Calculated properties

## Zr₄N₄At₃I [Fmm2]
r2SCAN+D3(BJ) results
E_mix (ref. ZrNAt and ZrNI, both Pmmn): -0.148 meV per atom